DFT results

With r²SCAN with spin–orbit coupling, we obtain for tetragonal SrNi4Sn2 (I4/mcm, #140) (r2SCAN structure) a ⟨vF⟩ of 3.42 ×10⁵ m/s.
Calculations on hexagonal Ti5Ge3 (P63/mcm, #193) (r2SCAN structure) with LAK yield a ⟨vF⟩ of 2.80 ×10⁵ m/s.
Calculations on hexagonal La3HfSb5 (P63/mcm, #193) (r2SCAN structure) with hybrid DFT (HSE06) (remark: without dispersion, so weakly bound layers or chains may lie too far apart) yield a ⟨vF⟩ of 8.49 ×10⁵ m/s.
With r²SCAN with spin–orbit coupling, we obtain for rhombohedral Zr3O (R-3c, #167) (r2SCAN structure) a ⟨vF⟩ of 3.14 ×10⁵ m/s.
With DFT-PBEsol, we obtain for cubic NiP2 (r2SCAN structure) (remark: it has a gap, or nearly one, in some functional, so may be no metal) a ⟨vF⟩ of 3.31 ×10⁵ m/s.
With hybrid DFT (HSE06), we obtain for YPdSi (Pmmn) (r2SCAN structure, axes a < c < b) a ⟨vF⟩ of 6.05 ×10⁵ m/s.
With DFT (r2SCAN), we obtain for FeSi-type AuBe (r2SCAN structure) a ⟨vF⟩ of 7.77 ×10⁵ m/s.
With r²SCAN with spin–orbit coupling, we obtain for MoB-type WB (r2SCAN structure) a ⟨vF⟩ of 7.25 ×10⁵ m/s.
With hybrid DFT (HSE06), we obtain for Rh3P2 (P-4m2) (r2SCAN structure) (remark: the lattice has imaginary phonons at 295 K in one or more functionals) a ⟨vF⟩ of 5.25 ×10⁵ m/s.
With hybrid DFT (HSE06), we obtain for Pt2Mo-type VNi2 (r2SCAN structure, axes a < b < c) a ⟨vF⟩ of 5.46 ×10⁵ m/s.
With r²SCAN with spin–orbit coupling, we obtain for orthorhombic CaIrSn2 (Cmcm, #63) (r2SCAN structure, axes a < c < b) a ⟨vF⟩ of 6.05 ×10⁵ m/s.
Calculations on orthorhombic CaIrIn4 (Pmma, #51) (r2SCAN structure, axes b < c < a) with r²SCAN with spin–orbit coupling yield a ⟨vF⟩ of 7.16 ×10⁵ m/s.
Calculations on tetragonal Sc2Ir5SiB2 (P4/mbm, #127) (r2SCAN structure) with r²SCAN with spin–orbit coupling yield a ⟨vF⟩ of 4.60 ×10⁵ m/s.
Calculations on ZrNiBi (F-43m) (r2SCAN structure) with r²SCAN with spin–orbit coupling yield a ⟨vF⟩ of 4.69 ×10⁵ m/s.
With LAK, we obtain for rhombohedral Y2Rh3Ge (R-3m, #166) (r2SCAN structure) a ⟨vF⟩ of 5.22 ×10⁵ m/s.
With DFT-PBEsol, we obtain for monoclinic WP2 (r2SCAN structure, axes b < c < a) a ⟨vF⟩ of 4.55 ×10⁵ m/s.
Calculations on orthorhombic LiSr2Ge3 (Fmmm, #69) (r2SCAN structure, axes a < b < c) with r²SCAN with spin–orbit coupling yield a ⟨vF⟩ of 3.32 ×10⁵ m/s.
Calculations on Au2Be (I4/mmm) (r2SCAN structure) with DFT-PBEsol yield a ⟨vF⟩ of 12.5 ×10⁵ m/s.
Calculations on orthorhombic HfRhSi (Pnma, #62) (r2SCAN structure, axes b < a < c) with r²SCAN with spin–orbit coupling yield a ⟨vF⟩ of 2.81 ×10⁵ m/s.
With LAK, we obtain for Li2BaMg2Ge2 (R-3m) (r2SCAN structure) (remark: its Fermi surface is small, so slight doping could change this greatly) a ⟨vF⟩ of 2.49 ×10⁵ m/s.
With DFT-PBEsol, we obtain for cubic HfRh3B (Pm-3m, #221) (r2SCAN structure) (remark: its Fermi surface is small, so slight doping could change this greatly; it has a gap, or nearly one, in some functional, so may be no metal) a ⟨vF⟩ of 3.83 ×10⁵ m/s.
With r²SCAN with spin–orbit coupling, we obtain for orthorhombic Pd3B (Pnma, #62) (r2SCAN structure, axes c < a < b) a ⟨vF⟩ of 5.32 ×10⁵ m/s.
With DFT (r2SCAN), we obtain for Pt3Si (Pnma) (r2SCAN structure, axes c < a < b) a ⟨vF⟩ of 4.84 ×10⁵ m/s.
With hybrid DFT (HSE06), we obtain for tetragonal La3V2N6 (I4/mmm, #139) (r2SCAN structure) a ⟨vF⟩ of 6.64 ×10⁵ m/s.
With r²SCAN with spin–orbit coupling, we obtain for cubic Mg4Rh7As6 (Im-3m, #229) (r2SCAN structure) a ⟨vF⟩ of 3.58 ×10⁵ m/s.
With LAK, we obtain for hexagonal KAu5 (P6/mmm, #191) (r2SCAN structure) a ⟨vF⟩ of 11.1 ×10⁵ m/s.
With LAK, we obtain for tetragonal ZrTi2Ga4 (I4/mmm, #139) (r2SCAN structure) a ⟨vF⟩ of 4.43 ×10⁵ m/s.
With r²SCAN with spin–orbit coupling, we obtain for tetragonal Hf2Pd2In (P4/mbm, #127) (r2SCAN structure) a ⟨vF⟩ of 5.15 ×10⁵ m/s.
Calculations on orthorhombic LaNi (Cmcm, #63) (r2SCAN structure, axes a < c < b) with DFT-PBEsol yield a ⟨vF⟩ of 4.59 ×10⁵ m/s.
With DFT (r2SCAN), we obtain for orthorhombic CaNiIn2 (Cmcm, #63) (r2SCAN structure, axes a < c < b) a ⟨vF⟩ of 6.45 ×10⁵ m/s.
With r²SCAN with spin–orbit coupling, we obtain for CaCu2Sn2 (C2/m) (r2SCAN structure, axes b < c < a) a ⟨vF⟩ of 8.32 ×10⁵ m/s.
Calculations on CsCl-type YAl (r2SCAN structure) with LAK yield a ⟨vF⟩ of 6.97 ×10⁵ m/s.